DFT results

According to r2SCAN, Ag3PdF6 [P21/c] has an electron effective mass m* of 3.50 m_e. According to r2SCAN+rVV10, CH6MnN10 [No. 14] has an electron effective mass m* of 2.50 m_e. According to r2SCAN+rVV10, Ga2TeSeS [Cc] has an electron effective mass m* of 0.25 m_e. According to r2SCAN+rVV10, 2H-WS2 [No. 194] has an electron effective mass m* of 0.61 m_e. At the r2SCAN+U level, Sr2CoTeO6 [No. 2] shows an electron effective mass m* of 0.43 m_e. At the r2SCAN+U level, BaCeO2Cl [No. 99] shows an electron effective mass m* of 0.68 m_e. According to r2SCAN, Al2O3 [No. 14] has an electron effective mass m* of 0.41 m_e. According to r2SCAN, NaNpTiO5 [No. 15] has an electron effective mass m* of 4.20 m_e. At the r2SCAN level, NaTlTiF6 [No. 149] shows an electron effective mass m* of 30.00 m_e. According to r2SCAN+U, K3AgNi2F9 [No. 12] has an electron effective mass m* of 1.60 m_e. At the r2SCAN+U level, Ca2FeWO6 [No. 1] shows an electron effective mass m* of 3.70 m_e. According to r2SCAN+rVV10, MnSn2S3 [No. 62] has an electron effective mass m* of 0.45 m_e.